Simulation summary

Task: estimate the DD-RSH-CAM result for Mg on Bi's site in BiSbTe3 [P2/m] (an ordered alloy).
Answer: shortest Mg–Te bond length, q = -1 2.92 Å and Mg dopant offset from the lattice site at q = -1 0.10 Å